[SevenNet-l3i5 (machine-learned potential)] Lu₃O₇Ta [Cmmm] (remark: without LO-TO splitting): ω_max(Γ) = 785 1/cm